According to HSE06 (on a learned potential's structures, which DFT didn't relax again where its forces were small, with any size correction from that potential's own relaxations, and in HSE06's lattice), InVO4-V (ion: Cu, by: interstitial, directions: 1) (remark: here with no correction for the supercell's size) has a HSE06-calculated migration energy Em of Cu_i along the easiest route of 0.496 eV.

At the HSE06 (on a learned potential's structures, which DFT didn't relax again where its forces were small, with any size correction from that potential's own relaxations, and in HSE06's lattice) level, kyawthuite (BiSbO4) shows a HSE06-calculated migration energy Em of Cu_i along the easiest route of 0.404 eV.

According to a search for hops corrected in HSE06 (with a learned potential, which alone relaxed some or all structures), C5A3 (Ca5Al6O14) (remark: here with no correction for the supercell's size) has a HSE06-calculated migration energy Em of Cu_i along the easiest route of 0.834 eV.

At the a search for hops corrected in HSE06 (with a learned potential, which alone relaxed some or all structures) level, orthorhombic Mg2GeSiN4 [Pmn21, No. 31] (ion: Cu, by: interstitial, directions: 1) shows a HSE06-calculated migration energy Em of Cu_i along the easiest route of 0.202 eV.